{"formula": "Cd-substituted polar orthorhombic HfO2 with Cd on 9.38% of cation sites and 4.69% of the O sites vacant to compensate it", "case": "fully relaxed, single Hf29Cd3O61 SQS", "xc": "r2SCAN+rVV10", "Born effective charge Z* of Cd (average) [e]": 2.50, "Born effective charge Z* of Hf (average) [e]": 5.14, "Born effective charge Z* of O (average) [e]": -2.56}